conversion of adsorbed Al(CH3)3Br and adsorbed TaBr4 into adsorbed Al(CH3)2Br and adsorbed Ta(CH3)Br4 on Al-terminated Al3Ta(110); rev-vdW-DF2 (remark: this method puts whole depositions too far uphill); reaction energy (each species adsorbed separately): 0.32 eV
H⁺ fragment ion production via e⁻ + AsHBr2 → AsBr2 + H⁺ + 2e⁻ in the gas phase; B2GP-PLYP-D3(BJ)//ωB97X-D3(BJ) (remark: not checked against measurements); thermochemical threshold energy at 0 K: 16.23 eV
NbOI2-type NbOCl2 monolayer, geometry optimization started from a polar phase; r2SCAN meta-GGA (remark: not checked against measurements); calculated band gap: 1.14 eV
α-cristobalite SiO2(101) with 4.9 single Si-OH groups per nm², reaction O-MoCl4* + SiH4 → O-MoHCl3* + SiH3Cl (ligand swap with a co-reactant; following O-H* + MoCl5 → O-MoCl4* + HCl; the grafted Mo is bonded to one O of the surface), 1.63 nm² supercell; r²SCAN+rVV10; zero-point correction to the activation barrier (from the adsorbed state): 0.01 eV; zero-point correction to the transition-state energy (relative to the separated reactants): 0.07 eV; zero-point correction to the adsorption energy before reaction: 0.06 eV; zero-point correction to the reaction energy (from the separated reactants to the separated products): 0.04 eV